First-principles data

Within r²SCAN, on the structure from r²SCAN+rVV10, monoclinic Th2COF2 [P2/m] is found to have an electronic contribution to the dielectric constant (r2SCAN) of 5.41.